Calculated properties

hexagonal NiCu (P6₃/mmc); PBEsol; lattice parameter a: 2.469 angstrom; unit cell dimension c: 8.161 angstrom; ρ_calc: 9.424 g/cc; average nearest-neighbor distance: 2.469 angstrom; shortest interatomic distance: 2.469 angstrom
Ruddlesden-Popper strontium orthotitanate (I4/mmm), bismuth replacing strontium (Bi_Sr), 1 out of 10; r2SCAN; lattice parameter a: 3.908 angstrom; unit cell dimension c: 12.62 angstrom; mean distance between the dopant and its 9 nearest neighbours: 2.693 angstrom; relative change in volume per atom: 0.762 %
Fe4Pd4Ni (I4/mmm); PBEsol; lattice parameter a: 8.030 angstrom; unit cell dimension c: 3.601 angstrom; ρ_calc: 10.12 g/cc; average nearest-neighbor distance: 2.584 angstrom; shortest interatomic distance: 2.566 angstrom
monoclinic Ga₃Al₂NP₄ (Cm), germanium replacing phosphorus (Ge_P) (site 1 of 4), 1 out of 12; r2SCAN; lattice parameter a: 12.41 angstrom; cell length b: 3.710 angstrom; unit cell dimension c: 9.198 angstrom; mean distance between the dopant and its 4 nearest neighbours: 2.423 angstrom; relative change in volume per atom: 0.958 %
cubic ScHfMn₄ (F-43m), rhenium replacing manganese (Re_Mn), 1 out of 16; PBEsol; lattice parameter a: 6.901 angstrom; mean distance between the dopant and its 6 nearest neighbours: 2.481 angstrom; relative change in volume per atom: 1.767 %
orthorhombic MoRh₂ (Pnma), iron replacing rhodium (Fe_Rh) (site 1 of 2), 1 out of 16; r2SCAN; lattice parameter a: 4.743 angstrom; cell length b: 4.320 angstrom; unit cell dimension c: 8.238 angstrom; mean distance between the dopant and its 12 nearest neighbours: 2.682 angstrom; relative change in volume per atom: -0.925 %
zinc-blende aluminum arsenide (F-43m), tin replacing aluminum (Sn_Al), 25% Sn substitution; r2SCAN; lattice parameter a: 5.815 angstrom; mean distance between the dopant and its 4 nearest neighbours: 2.677 angstrom; relative change in volume per atom: 7.515 %
Ga4B3As7 (Cm), Pb substituting for Ga (site 3 of 4), 1 in 12; r2SCAN; lattice parameter a: 6.539 angstrom; cell length b: 3.770 angstrom; unit cell dimension c: 21.99 angstrom; mean distance between the dopant and its 4 nearest neighbours: 2.626 angstrom; relative change in volume per atom: 2.477 %